- La3NiO [Pm-3m]: HSE12s atomic volume 24.4 Å3/atom
- MgB2C2 [Pnnm], shear strain of +5.4% between the [010] and [001] directions: SCAN0 theoretical band gap Eg 3.08 eV